Simulation summary

With r²SCAN+rVV10 on rescaled r²SCAN geometries, we obtain for P at a vacancy trap on the Ni sublattice of Ni2 Si1 in Pnma (the lowest of the inequivalent Ni sites, P next to 8 Ni, one Si atom moved from its own site to a site of Ni) (remark: not checked against measurements; the lowest interstitial has a host atom off its site, which may take a high barrier to reach; in the undisturbed crystal it would dissolve less, bind to vacancies more strongly and perhaps move faster; includes the vacancy's move to another kind of site) a binding energy of interstitial P to the vacancy (positive if they attract, without zero-point energy) of 2.54 eV and a binding energy of interstitial P to the vacancy (positive if they attract, with zero-point energy from r2SCAN) of 2.55 eV.
Calculations on P at a vacancy trap on the O sublattice of O2 Ru1 in P4_2/mnm (P next to 3 O, host Ru displaced off the lattice sites) with RPBE on rescaled r²SCAN geometries (remark: not checked against measurements; run without spin, though r2SCAN would give the crystal moments) yield a binding energy of interstitial P to the vacancy (positive if they attract, without zero-point energy) of 1.65 eV and a binding energy of interstitial P to the vacancy (positive if they attract, with zero-point energy from r2SCAN) of 1.66 eV.